Calculated properties

## C40H32N2O2 (C2)
r2SCAN+rVV10 results
mean electron mass: 8.30 m_e

## Li3P11 (Cm, No. 8)
r²SCAN results
mean electron mass: 0.67 m_e

## CsKTiSeS2 (C2/m, No. 12)
r2SCAN+rVV10 results
mean electron mass: 4.50 m_e

## neodymium tungstate (C2/c, No. 15)
r²SCAN results
mean electron mass: 2.00 m_e

## MgNiCrO(PO4)2 (Pnma)
r2SCAN+U results
mean electron mass: 15.00 m_e

## Tl4Pm3BiS8 (R-3m, No. 166)
r2SCAN+rVV10 results
mean electron mass: 0.42 m_e

## C16H12BF4FeNO2 (P-1, No. 2)
r2SCAN+rVV10 results
mean electron mass: 36.00 m_e

## Rb3Bi2UTe6 (C2/m, No. 12)
r2SCAN+rVV10 results
mean electron mass: 0.60 m_e

## Li4RhTiO6 (C2, No. 5)
r²SCAN results
mean electron mass: 14.00 m_e

## Ba2OS (Pnma)
r2SCAN+rVV10 results
mean electron mass: 0.57 m_e

## ordered K1.5Na0.5InBr3 (C2/m, No. 12)
r2SCAN+rVV10 results
mean electron mass: 0.59 m_e

## C14H24O2 (P21, No. 4)
r2SCAN+rVV10 results
mean electron mass: 40.00 m_e

## SrPmAgTe3 (P21/m, No. 11)
r2SCAN+rVV10 results
mean electron mass: 0.41 m_e

## RbTlOsF6 (P312)
r²SCAN results
mean electron mass: 49.00 m_e

## K2Na2Nd4Nb2O13 (C2/c, No. 15)
r²SCAN results
mean electron mass: 21.00 m_e

## C12H8CdN2O5 (P-1, No. 2)
r2SCAN+rVV10 results
mean electron mass: 3.20 m_e